HSE run on LiCl (lithium chloride) (space group Immm), sulfur substitutional on chlorine (S_{Cl}), +1.5% biaxial strain in the (110) plane, 1/27 doping finished: calculated largest spacing between adjacent energy levels near the Fermi level = 4.872 eV, calculated electronic gap between occupied and empty levels = 1.840 eV, total magnetization of the cell = 1 μ_B, maximum local spin moment = 0.491 μ_B [lab value: undoped LiCl (NaCl structure, Fm-3m): band gap 9.4 eV]
HSE06@PBE run on (11-20)-oriented ferroelectric lithium metaniobate surface (space group R3c), film thickness 10.4 Å finished: calculated minimum direct energy gap = 5.035 eV [lab value: bulk LiNbO3 (R3c): smallest direct gap 4.3 eV (single crystal, 298 K, direct transition)]
rev-vdW-DF2 run on (1 0 0)-oriented t-hafnium(IV) oxide surface, film thickness 14.4 Å (remark: doubtful: it includes the strain energy of another functional's geometry) finished: surface energy σ = 1.43 J/m^2
DFT-LDA run on TaW, (100) film, about 8 Å thick, with Mo for the outermost Ta finished: density of states N(E) averaged over approximately EF ± 0.2 eV = 1.199 states/eV per atom
optB88-vdW run on Nb1 S3 Se1 Sn1 (space group P3m1) finished: density of states N(E) averaged over approximately EF ± 0.4 eV = 0.330 states/eV per atom
rev-vdW-DF2 run on Al2 C1 S1 (space group R-3m) finished: cell volume per atom = 12.2 Å³/atom
GGA-PBE run on HfVO4 (space group I41md) finished: calculated band gap = 0.00 eV
TPSS run on γ-InSe (space group R3m), sheet, 1 layer finished: valence band maximum below the vacuum level = 6.06 eV
GGA-PBEsol run on In (space group I4/mmm), (001) surface, 15.7 Å film finished: vacuum work function = 4.00 eV [lab value: In (tetragonal, In type, I4/mmm): work function 4.08 eV]
GGA-PBEsol run on ordered Mg0.5Zn0.5O (space group Pmn2_1), neutral vacant zinc site (Va_{Zn}), in-plane biaxial strain of +0.8%, (001) orientation (parent hexagonal {0001}), 32-atom simulation cell, elemental phases as reference (remark: doubtful: it includes the strain energy of another functional's geometry) finished: E_f = 5.93 eV
PBE+D3(BJ) run on epsilon-gallium monoselenide, two-dimensional crystal, 1L finished: energy of cleavage = 0.30 J/m^2
GGA-PBEsol run on hexagonal niobium diboride, titanium substitutional on niobium (Ti_{Nb}), +1.2% biaxial strain in the (0001) plane, 1/8 doping finished: density of states N(E) averaged over approximately EF ± 0.4 eV = 0.310 states/eV per atom
PBE+D3 run on Au6Ag (space group C2/m), (001) surface, 6.4 Å film finished: vacuum work function = 5.07 eV
GGA-PBE run on TiTaO4 (space group I41md), Mn substituting for Ti, 1 in 6 finished: lattice constant a = 6.731 Å, c lattice constant = 6.107 Å, average nearest-neighbor distance at the 6-coordinate dopant site = 2.134 Å, ΔV/V (per-atom volumes) = 0.436 %
GGA-PBEsol run on Ag3 Nb1 S1 Te3 (space group R3m) finished: εs = 8.0
GGA-PBE run on (0 0 1)-oriented Mo1 Ta2 surface (space group Fmmm), film thickness 13.6 Å finished: density of states N(E) averaged over approximately EF ± 0.2 eV = 0.984 states/eV per atom
r2SCAN+rVV10 run on Mo2SSe3 (space group C2/m), sheet, 2 layers finished: calculated minimum direct energy gap = 1.522 eV
PET-OMat-S (machine-learned potential) run on Cs1 Hg1 I6 Pd1 Rb1 (space group I-4m2) (remark: doubtful: the cell and its end members may not have kept one structure) finished: energy of mixing ΔE_mix (reference states: Cs2PdHgI6 and Rb2PdHgI6, both in space group I4/mmm) = 0.283 meV/atom
r²SCAN run on Al (space group Fm-3m), (111) surface, 13.8 Å film finished: density of states N(E) averaged over approximately EF ± 0.2 eV = 0.417 states/eV per atom
HSE06@PBE run on (11-20)-oriented CuPt-ordered Al0.5Ga0.5As surface (space group R3m), film thickness 6.0 Å finished: calculated band gap = 0.82 eV
r2SCAN+rVV10 run on zinc-blende BP (space group F-43m), (110) surface, 16.1 Å film finished: surface energy σ = 2.33 J/m^2
GGA-PBE run on VTaO4 (space group Cmmm), neutral V vacancy, 24-atom cell, from the pure elements finished: E_f = 3.04 eV
GGA-PBE run on (1 0 0)-oriented ordered W0.5Mo0.5Si2 surface (space group C2/m), film thickness 15.6 Å (remark: doubtful: it includes the strain energy of another functional's geometry) finished: surface energy σ = 2.43 J/m^2
DFT-LDA run on CaCu5-type SrCu5 (space group P6/mmm) finished: density of states N(E) averaged over approximately EF ± 0.4 eV = 0.414 states/eV per atom